Calculated properties

RPBE//rev-vdW-DF2 gives the reaction Mo(CH2CHCHCH2)3* → Mo(CH2CHCHCH2)2* + CH2CHCHCH2* on Mo(110) (remark: the barrier may be far too high, as the path may not begin at the reactant's lowest pose; no saddle, as the path falls straight to the products) a barrier along the proposed path, relative to the adsorbed reactant of 0.89 eV and a maximum energy along the proposed reaction path, relative to the gas-phase reactant of -2.07 eV.
optB88-vdW//rev-vdW-DF2 gives the formation of MoO2(HCl)NCl* from MoO2(NH)Cl2* on the Mo/N-terminated (001) surface of β-Mo2N (remark: the same calculation in rev-vdW-DF2 missed its lab check; no saddle was found on the path; the top lies below the separated reactants or products) a barrier along the proposed path, relative to the adsorbed reactant of 1.25 eV.
optB88-vdW//rev-vdW-DF2 gives SiH3F(a) → SiH2F(a) + H(a) on NiSi(111)-Ni/Si (remark: the same calculation in rev-vdW-DF2 missed its lab check; no saddle was found on the path) a barrier along the proposed path, relative to the adsorbed reactant of 0.20 eV and a maximum energy along the proposed reaction path, relative to the gas-phase reactant of -0.14 eV.
RPBE//rev-vdW-DF2 gives the reaction RhCl2* → RhCl* + Cl* on Rh(111) precovered with 9.9 O per nm² (1.01 nm² cell) (remark: the layer rearranges into a higher form than its reference, and a lower one may exist; the barrier may be too high, as the path starts above the reactants' lowest state; the search may have missed a lower arrangement of the layer; no saddle, and the path may rise further; the top lies below the separated reactants or products) a barrier along the proposed path, relative to the adsorbed reactant of 0.37 eV and an energy of the highest point on the proposed reaction path with respect to the isolated adsorbed products of -0.01 eV.
rev-vdW-DF2 gives the reaction Zn(C2H5)(hfac)* → Zn(hfac)* + C2H5* on Ru(0001) (hfac: hexafluoroacetylacetonate) (remark: this method missed its lab check; no saddle, as the path falls straight to the products) a barrier along the proposed path, relative to the adsorbed reactant of 0.21 eV and a maximum energy along the proposed reaction path, relative to the gas-phase reactant of -2.74 eV.
rev-vdW-DF2 gives Al(C2H5)Cl(a) → Al(C2H5)(a) + Cl(a) on NiAl(110)-Al/Ni (remark: this method missed its lab check; no saddle was found on the path) a barrier along the proposed path, relative to the adsorbed reactant of 0.44 eV.
r2SCAN+rVV10//rev-vdW-DF2 predicts that the reaction Al(iPr-amd)(CH3)* → Al(iPr-amd)* + CH3* on Al/Co-terminated CoAl(110) (iPr-amd: N,N'-diisopropylacetamidinate) (remark: the same calculation in rev-vdW-DF2 missed its lab check; no saddle, as the path falls straight to the products; the slab's lower magnetic state isn't used) has a barrier along the proposed path, relative to the adsorbed reactant of 0.00 eV.
rev-vdW-DF2 gives the reaction I2* → 2 I* on Si-terminated NiSi2(111) (remark: this method missed its lab check; no saddle was found on the path) a barrier along the proposed path, relative to the adsorbed reactant of 0.01 eV and a maximum energy along the proposed reaction path, relative to the gas-phase reactant of -0.95 eV.